Simulation summary

crystal & symmetry & system & functional & remark & result \\
\hline
Cu in place of one Si atom in the top plane of the Si-terminated IrSi(011) surface & - & axes b < a < c & rev-vdW-DF2 & - & Cu z-coordinate relative to the top atoms of the clean slab (positive towards vacuum) 0.21 Å; Δr(Cu) relative to the lattice site 0.23 Å; nearest-neighbor Cu–Si distance 2.53 Å; nearest-neighbor Cu–Ir distance 2.56 Å; atoms-in-molecules (AIM) charge of copper 0.18 e; maximum relaxation distance of any host atom 0.22 Å \\
tetragonal (P42/nmc) HfO2 with Be on 3.12% of the cation sites and compensating vacancies on 1.56% of the O sites & - & clamped to the polar phase's (001) plane at -2% biaxial strain, in its own lowest orientation, one quasi-random Hf31BeO63 cell & r2SCAN+rVV10 & the tetragonal cell is distorted, and is tetragonal only on average & average Bader charge per Be atom 1.77 e; average Bader charge per Hf atom 2.73 e; average Bader charge per O atom -1.37 e \\
gas-phase reaction Ti(hmds)(OMe)3 → Ti(OMe)3 + hmds & - & hmds: bis(trimethylsilyl)amido & a collision-limit estimate on CCSD(T)//PBE0-D3(BJ) & not checked against measurements & log10 of the upper limit to the high-pressure-limit rate constant (s⁻¹) at 200 °C -20.1; log10 of the upper limit to the high-pressure-limit rate constant (s⁻¹) at 300 °C -12.5; log10 of the upper limit to the high-pressure-limit rate constant (s⁻¹) at 400 °C -7.3 \\
OH-terminated amorphous SiO2 (4.1 OH nm⁻²) & - & C atom (in a molecule with no bond to the surface; bonded to 3 C and Hf; one of 2 alike) of intact adsorbed Hf(MeCp)2Me(OMe), surface concentration Γ = 0.69 nm⁻² & r2SCAN ΔSCF on r2SCAN+rVV10 geometries & its lab check passed, but had no case like this; one small patch, and a learned potential made the glass; the surface is metastable, as it has a lower form & C 1s core ionization energy (relative to the vacuum level of the surface with no adsorbate, calibrated using one experimental peak) 290.23 eV \\
freestanding Hf0.5Zr0.5O2 membrane with (101) faces and 5 cation layers, derived from the tetragonal P42/nmc polymorph & - & indexed using lattice parameters 3.6, 3.6 and 5.2 Å, alternating planes of hafnium and zirconium, uptake of 6 H2O per 45 Å² cell on each face & r2SCAN+rVV10 & this method missed its lab check & surface energy (mean of both faces, relative to the crystal and free H2O at 0 K) -0.87 J m-2; ΔE per adsorbed H2O with respect to the clean film (negative when adsorption is favored) -1.113 eV \\
diamond cubic Si & Fd-3m & As on Si's site next to Zn on Si's site, in its lowest form at each charge & HSE06 & the spin is unsure & (+1/0) donor level above the valence band 0.02 eV; linear pressure coefficient of ε(+1/0) − E_VBM -6 meV/GPa; pressure coefficient of E_C − ε(+1/0) -12 meV/GPa \\
H-covered GaN(0001), with one Si atom in the nearest like top site that isn't bonded to the site & - & reaction H* + H* → H2(g) (recombinative desorption) at two neighbouring top atoms (Ga-H and Ga-H), H on three top atoms in four, 1.05 nm² cell & RPBE//r2SCAN+rVV10 & r2SCAN+rVV10 missed its lab check on barriers; its electronic state is in doubt & ΔE‡_overall, largest rise from any state to a subsequent one, desorption step included 1.84 eV \\
CH3COOH/NiAl(110) (clean surface) & - & coverage 1.08 per nm², reacted: split into C2H3O (on Al and Ni) and OH (on Al and Ni), 1 C-O bond opened & vdW-DF2 & the same calculation in r2SCAN+rVV10 missed its lab check; other products may be lower & adsorption energy of the reacted state relative to the gas-phase molecule (negative if exothermic) -0.91 eV \\